Simulation summary

Q: What does DFT (PBEsol) give for Ca2SeF2 (I4/mmm, tetragonal)?
A: The bulk modulus is 65 GPa.

Q: What does rVV10 give for VWS3Se (P3m1, trigonal)?
A: The bulk modulus is 54 GPa.

Q: What does DFT (PBEsol) give for Ga2Cu2SO3 (Cm, monoclinic)?
A: The bulk modulus is 107 GPa.

Q: What does MACE-MPA-0 (machine-learned potential) give for ordered In1.5Ga0.5Ge2O7 (R-3m, rhombohedral)?
A: The bulk modulus is 184 GPa.